First-principles data

At the PBEsol level, Fe5CoNi4 (P2/m) shows a smallest interatomic separation of 2.461 Å.
According to MACE-MPA-0 (machine-learned potential), the Ni_Ir defect in cubic Laves phase SrIr2 (1 in every 16 substituted) has a ΔE_sub of 0.14 eV.
At the MACE-MPA-0+D3(BJ) (machine-learned potential) level, the neutral V_Sn defect (site 1 of 2) in rhombohedral MgZnSn2O6 (R3) (pure-element reservoirs, 40-atom supercell) shows a defect formation enthalpy ΔH_f of 9.86 eV.
According to PBEsol, the (110) surface of MgCu (P4mm) (8.8 Å film) has an average nearest-neighbour interatomic distance of 2.543 Å, a vertical distance between the film's topmost and bottommost nuclei of 7.163 Å and a smallest interatomic separation of 2.378 Å.
According to Stillinger-Weber (force field), trigonal Hg3Zn3Se3TeS2 (P31m) has an aggregate shear-wave velocity V_S of 1.937 km/s and a Debye temperature from elastic wave velocities of 220.6 K.
At the LAK level, Ta2NbSb (Ama2) shows a ΔH_f of -0.20 eV per atom.
According to PBE+D3(BJ), the (0 1 0) surface of monoclinic GaAl3As3Sb (Cm) (8.1 Å slab) has an E_vac − E_CBM of 4.03 eV.
According to PBE, the (11-20) surface of CuPt-ordered Ga2PAs (R3m) (6.0 Å film) has an average nearest-neighbour interatomic distance of 2.394 Å, a vertical distance between the film's topmost and bottommost nuclei of 4.564 Å and a smallest interatomic separation of 2.345 Å.
At the PBE level, monoclinic Ga2In2AsPSb2 (Pm) shows an atomic volume of 29.0 Å3/atom.
At the r2SCAN level, the (0 0 1) surface of bcc iron (Im-3m) (4.3 Å slab) shows a net spin moment of 3.02 μ_B/atom.
According to PBEsol, the In_Pt defect in vacancy-ordered double perovskite cesium hexabromoplatinate (1 in every 4 substituted) (remark: doubtful) has a total magnetization of the cell of 0.475 Bohr magnetons and a max. atomic spin moment m_s of 0.031 Bohr magnetons.
At the PW91 level, the (100) surface of MgZnO2 (Pmn21) (8.2 Å film) (remark: doubtful: it includes the strain energy of another functional's geometry) shows a specific surface energy of 1.31 J/m².
According to PBE+D4, the (1 0 0) surface of orthorhombic CsSrBr3 (cesium strontium bromide) (Pnma) (12.6 Å slab) (remark: doubtful: it includes the strain energy of another functional's geometry) has a specific surface energy of 0.28 J/m².
At the rVV10 level, monoclinic MgSn2GeO4 (Pm) shows a hole effective mass (harmonic mean over directions) of 1.161 m0.
At the PET-OMat-S (machine-learned potential) level, TiTaNbMo3 (Cmm2) (remark: without LO-TO splitting) shows a maximum zone-center phonon frequency (no LO-TO splitting) of 222 cm^-1.
At the LDA level, the (010) surface of Sb4Te5Se (Cm) (4.2 Å film) shows a valence band maximum below the vacuum level of 4.90 eV.
At the PBE+SOC level, the (001) surface of AuBe (P213) (7.0 Å film) (remark: doubtful: it includes the strain energy of another functional's geometry) shows a specific surface energy of 1.08 J/m².
According to PBE, orthorhombic Na4SbVAs4 (I222) has a hole effective mass (harmonic mean over directions) of 1.547 m0, a Voigt–Reuss–Hill shear modulus of 9.23 GPa, a VRH Young's modulus of 24.78 GPa, an isotropic Poisson ratio (VRH) of 0.342 and a v_L (polycrystal) of 3.370 km/s.
At the r²SCAN+rVV10 level, the (001) surface of galena (PbS) (Fm-3m) (12.1 Å film) shows a valence band maximum below the vacuum level of 4.64 eV. In experiments on PbS (Fm-3m), the ionisation energy is 5 eV (photoemission threshold).
According to mBJ, orthorhombic Hf2SiGeO8 (Immm) has an electron band mass of 0.49 m0.
According to PBEsol, the (0 0 1) surface of tetragonal Ta2NbC3 (I4/mmm) (13.3 Å slab) has a vacuum work function of 3.80 eV.
According to HSE06@PBE, the neutral As_S defect (next to 1 P) in tetragonal Na6AsPS8 (P-4) (32 atoms per supercell) (remark: doubtful) has a computed widest gap in the density of states around E_F of 0.846 eV.
According to r2SCAN, the (1 1 0) surface of cubic TiCoBi (F-43m) (10.5 Å slab) has an average nearest-neighbour interatomic distance of 2.474 Å, a vertical distance between the film's topmost and bottommost nuclei of 9.071 Å and a smallest interatomic separation of 2.254 Å.
At the PBE+D4 level, the neutral Li_Hg defect in hexagonal Hg3Li (P6_3/mmc) (in the lithium-rich limit, using a cell of 24 atoms) (remark: doubtful: it includes the strain energy of another functional's geometry) shows a defect formation enthalpy ΔH_f of -0.54 eV.